Simulation summary

When In3Ga3As2Se6 (P2) is calculated with r²SCAN+rVV10, the E_f is -0.58 eV/atom.
We ran DFT (r2SCAN) on CrMoN2 (P63/mmc) and found that its E_f is -0.61 eV/atom.
When K2Li6ThTe6 (R-3) is calculated with r²SCAN+rVV10, the E_f is -1.27 eV/atom.
We ran r²SCAN+rVV10 on (SF6)(F2) (P-1) and found that its E_f is -1.54 eV/atom.
When Ge2TeS (P63mc) is calculated with DFT (r2SCAN), the E_f is -0.12 eV/atom.
We ran r²SCAN+rVV10 on Ca2SbN3 (C2/m) and found that its E_f is -0.74 eV/atom.
When Cs3BSe3 (R-3c) is calculated with DFT (r2SCAN), the E_f is -1.09 eV/atom.
When MgAl2Si10O24 (P1) is calculated with DFT-PBEsol, the E_f is -2.81 eV/atom.
We ran rev-vdW-DF2 on BSe (R3m) and found that its E_f is -0.14 eV/atom.
When Ta3C2 (P-3m1) is calculated with DFT (r2SCAN), the E_f is -0.69 eV/atom.
We ran DFT (r2SCAN) on Cr3B5 (P-62m) and found that its E_f is -0.29 eV/atom.
When AgScW2O8 (C2/c) is calculated with DFT (r2SCAN), the E_f is -2.41 eV/atom.
When KMo2O5 (P2/m) is calculated with DFT (r2SCAN), the E_f is -2.14 eV/atom.
When Y7NiPd2 (Cmc21) is calculated with BEEF-vdW, the E_f is -0.45 eV/atom.
When CuAu-ordered CuAlS2 is calculated with DFT (r2SCAN), the E_f is -0.96 eV/atom.
We ran r²SCAN+rVV10 on CsGaTe2 (C2/c) and found that its E_f is -0.90 eV/atom.
We ran r²SCAN+rVV10 on CsRbIn2Te4 (P4/nbm) and found that its E_f is -0.91 eV/atom.
We ran DFT (r2SCAN) on BaMn3Co8Ge3As2 (P-4m2) and found that its E_f is -0.29 eV/atom.
We ran r²SCAN+rVV10 on K3TeI (R3c) and found that its E_f is -1.30 eV/atom.
We ran DFT (r2SCAN) on Cu2ZnSiSe3S (Cm) and found that its E_f is -0.53 eV/atom.
We ran DFT (r2SCAN) on CaMgGe (Pnma) and found that its E_f is -0.66 eV/atom.
We ran hybrid DFT (HSE06) on CuNbWO6 (R3) and found that its E_f is -2.03 eV/atom.
We ran DFT (r2SCAN) on Ca9W2O9 (P4/nmm) and found that its E_f is -2.81 eV/atom.
When Pd7Al13 (P3m1) is calculated with DFT (r2SCAN), the E_f is -0.68 eV/atom.
When BaSr5Al20Si4 (P4/mmm) is calculated with DFT (r2SCAN), the E_f is -0.26 eV/atom.
We ran r²SCAN+rVV10 on pyrite-type IrTe2 and found that its E_f is -0.26 eV/atom.
We ran DFT (r2SCAN) on Ag10Hg3In3 (P-3m1) and found that its E_f is -0.01 eV/atom.
We ran DFT (r2SCAN) on Y2Be2SiO7 (C2/c) and found that its E_f is -3.34 eV/atom.
When GdGa18B5N24 (P1) is calculated with DFT (r2SCAN), the E_f is -0.64 eV/atom.
When Rh5Pd2 (R-3m) is calculated with DFT-PBEsol, the E_f is 0.02 eV/atom.
When Rh2IrIn3 (Immm) is calculated with DFT (r2SCAN), the E_f is -0.40 eV/atom.
When Hf3Hg2B5 (P-3m1) is calculated with DFT (r2SCAN), the E_f is -0.79 eV/atom.